Simulation summary

the hafnium carbide Hf$_{8}$C$_{5}$ in R-3m was studied in DFT (r2SCAN), where its bulk elastic modulus equals 178 GPa.
La2CrO6 in C2/c was studied in DFT (r2SCAN), where its bulk elastic modulus equals 109 GPa.
Within r²SCAN+rVV10, tellurium dioxide in P2$_{1}$2$_{1}$2$_{1}$ is found to have a bulk elastic modulus of 35 GPa. Measurements on TeO2 (tetragonal, P41212) find a bulk modulus of 44.4 GPa.
Within r²SCAN+rVV10, TiZr$_{4}$SiSb$_{2}$ in I4/mcm is found to have a bulk elastic modulus of 130 GPa.
Within r²SCAN+rVV10, intermetallic ZrPtCu$_{4}$ in F-43m is found to have a bulk elastic modulus of 192 GPa.
zirconium diarsenide in Pnma was studied in DFT (r2SCAN), where its bulk elastic modulus equals 117 GPa.
Within r²SCAN+rVV10, the calcium palladium fluoride CaPdF$_{4}$ in I4/mcm is found to have a bulk elastic modulus of 91 GPa.
manganese selenite in Pnma was studied in r²SCAN+rVV10, where its bulk elastic modulus equals 94 GPa.
intermetallic Sm$_{5}$Ga$_{2}$Bi in I4/mcm was studied in DFT (r2SCAN), where its bulk elastic modulus equals 53 GPa.
Within DFT (r2SCAN), intermetallic LaPt$_{3}$Ga$_{2}$ in P6/mmm is found to have a bulk elastic modulus of 160 GPa.
NbIrTe4 in P2/m was studied in r²SCAN+rVV10, where its bulk elastic modulus equals 31 GPa.
the barium scandium iridium oxide Ba$_{2}$ScIrO$_{6}$ in Fm-3m was studied in DFT (r2SCAN), where its bulk elastic modulus equals 164 GPa.
the tungsten rhodium silicide W$_{23}$Rh$_{48}$Si in Pm was studied in DFT (PBEsol), where its bulk elastic modulus equals 316 GPa.
Within DFT (PBEsol), the gallium titanium nitride Ga$_{2}$Ti$_{5}$N$_{3}$ in R-3m is found to have a bulk elastic modulus of 185 GPa.
CaMo16O44 in R-3 was studied in DFT (r2SCAN), where its bulk elastic modulus equals 43 GPa.
SiSe in Pnma was studied in r²SCAN+D4, where its bulk elastic modulus equals 23 GPa.